crystal & symmetry & case & theory & remark & result \\
\hline
pristine Ir(111) & - & C atom (bonded to 2 H and 2 C; C-C 1.51 to 1.52 Å) of intact adsorbed BuSH, surface concentration Γ = 0.98 nm⁻² & RPBE ΔSCF on r2SCAN+rVV10 geometries & not checked against measurements & core-level C 1s binding-energy shift (relative to C bonded to 2 H and 2 C in gaseous BuSH, 1.52 and 1.53 Å from its heavy neighbours, after adding the adsorbate-free surface's work function) -0.90 eV \\
solid Hf(C5H4Me)2Cl2 & - & molecular crystal, space group Pnma, 4 formula units per primitive cell & PBE0-D4//rev-vdW-DF2 & the same calculation in rev-vdW-DF2 missed its lab check on differences between like compounds & electronic sublimation energy (no vibrational corrections) 105.5 kJ/mol; ΔH$_{sub}$(298 K) 100.2 kJ/mol; D4 vdW part of the vibrationless sublimation energy 101.2 kJ/mol \\
aqueous cleavage of the Ti-N bond of Ti(NH2)3-NHTi(NH2)3 (a cluster model of a nitrogen-rich nitride of Ti) by HO2⁻ (keeping its O-O bond) & - & 3 more waters included explicitly, 1 mol dm⁻³ etchant, proceeds directly with no adduct & ωB97M-V/C-PCM//B3LYP-D4 & this method missed its lab check; includes the metal's uptake of water; the metal may hold too few waters; forms with a further bridge, which can be much lower, were left out & Gibbs free energy of association of the separated reactants into the reactant complex at 25 °C -229.9 kJ/mol; Gibbs energy of activation Δ‡G at 25 °C referenced to the separated reactants (Ti–O bond making, Ti–N bond breaking) -216.9 kJ/mol; G(product complex) − G(separated reactants) at 25 °C -297.3 kJ/mol \\
atomic Si adsorbed on Si-terminated tetragonal MoSi2(112) precovered with 12.1 O per nm² & - & slab cell with a surface area of 1.24 nm² & rev-vdW-DF2 & the surface itself rearranges; the layer rearranges into a higher form than its reference, and a lower one may exist; the layer has a lower arrangement that the search missed; may include a further rebuilding of the surface & net Bader charge of the adsorbate 0.14 e; Δφ on adsorption -0.02 eV; highest unscaled harmonic adsorbate frequency ω$_{max}$ 504 cm⁻¹ \\
elementary step Mo(NH)F* → MoF* + NH* on the Mo/N termination of β-Mo$_{2}$N(001) & - & - & harmonic transition-state theory on r2SCAN+rVV10//rev-vdW-DF2 & the same calculation in rev-vdW-DF2 missed its lab check on barriers; the barrier may be far too high, as the path may not begin at the reactant's lowest pose & log10 k$_{f}$(200 °C) in s⁻¹ -0.2; log10 k$_{f}$(300 °C) in s⁻¹ 2.3; log10 k$_{f}$(400 °C) in s⁻¹ 4.0; log10 k$_{b}$ (s⁻¹ per site, unit coverages) at 300 °C 7.1 \\
Cu3Au-type Pt$_{3}$Ti & - & cell and coordinates from the r²SCAN meta-GGA & LAK + Boltzmann transport with a constant mean free path & not checked against measurements & orbital MR (B ⊥ I, Bλ = 100 T nm, three-axis average) 2.6 %; orbital MR (B ⊥ I, Bλ = 1000 T nm, three-axis average) 74 %; longitudinal orbital MR (three-axis average, field × mean free path = 100 T nm) 0.37 %; longitudinal orbital MR (three-axis average, field × mean free path = 1000 T nm) 5.9 % \\
amorphous SiO$_{2}$ dried to 1.4 free OH per nm², with strained Si atoms exposed & - & reaction O-H* + Hf(NEtMe)4 → O-Hf(NEtMe)3* + HNEtMe (Hf(NEtMe)4 = tetrakis(ethylmethylamido)hafnium), supercell area 1.45 nm², p$_{gas}$ = 10 Pa & transition-state theory on r2SCAN+rVV10 & this method missed its lab check on sticking probabilities; no saddle was found; one patch of a glass that a learned potential made; the path is probably at a poor site; the slab has a lower form; with estimated vibrations & log10 of the net turnover frequency in s⁻¹ at 150 °C, neglecting competing reactions -4.9; log10 of the net turnover frequency in s⁻¹ at 250 °C, neglecting competing reactions -1.0; log10 of the net turnover frequency in s⁻¹ at 350 °C, neglecting competing reactions 1.5; log10 of the net turnover frequency in s⁻¹ at 450 °C, neglecting competing reactions 3.1 \\
Mn diffusion along the coincidence interface of Cu(111) with Si-terminated 3C-SiC(111) & - & matched at 13:9 surface cells, rotated by 13.9°, SiC strained by -1.4% and -1.4% & RPBE & the same calculation in r2SCAN missed its lab check; an idealized interface & sum of migration energy along [$\bar{1}$01] and any defect formation energy 1.63 eV; sum of migration energy along [1$\bar{2}$1] and any defect formation energy 1.63 eV; activation energy in the easiest direction minus the bulk value -0.02 eV; segregation-corrected activation energy difference, Q$_{gb}$ + E$_{seg}$ − Q$_{bulk}$ (easiest direction) -0.32 eV \\
gas-phase dissociation Hf(iPr)(OMe)3⁺ → Hf(iPr)(OMe)2 + OCH3⁺ (rearranged) & - & - & ωB97M-V//ωB97X-D3(BJ) & not checked against measurements & dissociation energy D_0 5.27 eV \\
the gas-phase dissociative electron attachment e⁻ + PtBr2(CO) → PtBr(CO)⁻ + Br & - & - & r2SCAN-D4//ωB97X-D3(BJ) & not checked against measurements & 0 K thermochemical limit for the reaction -1.24 eV \\
m-zirconia & - & Zr$_{i}$ defect, charge +3, spin 1/2, about C1 symmetry, nucleus: O with 4 Zr at 2.04 to 2.33 Å, 4.31 Å from the atom with the most spin & HSE06 hybrid DFT & - & isotropic ¹⁷O hyperfine constant A$_{iso}$ -1.05 MHz; electron–nuclear dipolar coupling constant T for ¹⁷O (A∥ = A$_{iso}$ + 2T) -3.39 MHz; nuclear quadrupole coupling constant of ¹⁷O 1.31 MHz; asymmetry parameter η 0.55; spin density integrated over the atom's Voronoi cell 0.025 electrons; spin-up minus spin-down p occupation in the atom's PAW sphere 0.011 electrons \\
IGZO & #10 & W$_{In}$ defect, ordered cation arrangement, at the In site with 6 O nearest neighbours, mean distance 2.19 Å, net magnetization 1 μB in charge state +2 and 2 μB in charge state +1 & HSE06 hybrid DFT & such energies were too low in their lab check & optical ionization energy (vertical) for electron detrapping from charge +1 1.34 eV; vertical photoluminescence energy for hole capture at charge +1 1.68 eV \\
amorphous In-Ga-Zn-O (In:Ga:Zn = 1:2:1) & - & Ga atom (neighbours O at 1.81, 1.82 and 1.90 Å; H at 1.61 Å; nearest metal Zn at 2.77 Å; 1.61 Å from the defect) at an O vacancy holding one H (charge +1; as H on metal; the missing O was bonded to 1 In, 2 Ga and 1 Zn; nearest metals Ga at 1.8 Å, Ga at 2.1 Å, In at 2.2 Å, Zn at 2.4 Å and Zn at 3.6 Å) & HSE06 ΔSCF on r2SCAN geometries & not checked against measurements; a learned potential made the glass; without the cell's charged background, about 0.2 eV higher per unit of positive charge & ΔE$_{B}$(Ga 2p) with respect to the pristine-film Ga average 0.02 eV \\
reaction Ta((CH3)3CN)(N(CH3)2)2(NH)* → Ta((CH3)3CN)(N(CH3)2)2* + NH* on N-terminated ε-TaN(10-11) & - & - & rev-vdW-DF2 & - & TS Ta···N distance (bond cleavage) 2.79 Å; absolute value of the transition-state imaginary frequency, frozen slab 221 cm⁻¹; net charge on the adsorbate at the saddle point (Bader partitioning) -0.85 e; zero-point energy correction to the forward activation energy -0.03 eV \\
bare Cu(111) surface & - & reaction H2 → H* + H*, in-plane cell area 0.88 nm² & optB88-vdW//r2SCAN+rVV10 & r2SCAN+rVV10 missed its lab check on barriers & E$_{a}$ from the adsorbed state 0.68 eV; transition-state energy referenced to the reactants at infinite separation 0.62 eV \\
gaseous IrHF5 & - & - & ωB97X-D3(BJ) & - & dipole moment 2.10 D \\
HfZrO4 & Pc & Al on Hf's site next to a vacancy of O, polar orthorhombic phase, Hf and Zr in alternate (001) planes, charge 0, spin 1/2, on the O site with 2 Hf and 2 Zr at a mean 2.19 Å, about C1 symmetry, nucleus: Al with 6 O at 1.90 to 2.14 Å, part of the defect, 3.79 Å from the atom with the most spin & PBEsol on HSE06 geometries & the isotropic part lacks core polarization & isotropic ²⁷Al HFCC 0.81 MHz; b(²⁷Al) = (A$_{∥}$ − A$_{iso}$)/2 0.38 MHz \\
cleavage of the Rh(CO)–C$_{2}$H$_{4}$ bond in gas-phase Rh(C$_{2}$H$_{4}$)(CO) & - & - & PBE0-D3(BJ)//ωB97X-D3(BJ) & not checked against measurements & dissociation energy at 0 K 1.47 eV \\
SiH(NMe2)3 adsorbed on fluorinated monoclinic HfO2(001), with 7.6 bridging F per nm² & - & non-dissociative adsorption, θ = 0.95 nm⁻² & rev-vdW-DF2//r2SCAN+rVV10 & not checked against measurements; partly dissociated, with a bond stretched by over 18%; one of several forms of this termination; the surface is metastable, as it has a lower form & energy of adsorption, negative when adsorption is favorable -1.34 eV \\
amorphous In-Ga-Zn-O (In:Ga:Zn = 1:3:6) & - & Zn atom (bonded to 4 O at 1.86 to 2.15 Å), no defects, quench #1 & r2SCAN with semicore states & such values missed their lab check; a learned potential made the glass & QCC C_Q for Zn-67 -28.9 MHz \\
amorphous In-Ga oxide (In:Ga = 1:5) & - & O atom (bonded to 1 In and 2 Ga; 3.71 Å from the defect) at an O vacancy (charge 0; the missing O was bonded to 1 In and 3 Ga; nearest metals Ga at 1.3 Å, In at 2.2 Å, Ga at 2.4 Å, Ga at 3.0 Å and In at 3.5 Å) & HSE06 on r2SCAN geometries & such values missed their lab check; a learned potential made the glass & NQCC C_Q for ¹⁷O 6.08 MHz \\
ReI$_{3}$ + I channel of gas-phase ReI$_{4}$ dissociation & - & - & ωB97M-V//ωB97X-D3(BJ) & not checked against measurements & dissociation energy at 0 K 1.94 eV \\
gaseous GeH3Cl⁻ & - & doublet, anion of: chlorogermane & ωB97X-D3(BJ) & - & Hirshfeld atomic charge of Ge -0.05 e; lowest H Hirshfeld atomic charge -0.15 e; maximum H partial atomic charge (Hirshfeld) -0.12 e; Hirshfeld atomic charge of Cl -0.56 e; Hirshfeld N$_{α}$ − N$_{β}$ for the Ge atom 0.61; lowest Hirshfeld atomic spin density among the H atoms 0.03 \\
the gas-phase reaction BCl2(OMe) → BHCl2 + HCHO & - & - & transition-state theory on ωB97M-V//PBE0-D3(BJ) & not checked against measurements & log10 of the high-pressure-limit rate constant in s⁻¹ at 200 °C -17.9; log10 of the high-pressure-limit rate constant in s⁻¹ at 300 °C -12.5; log10 of the high-pressure-limit rate constant in s⁻¹ at 400 °C -8.6 \\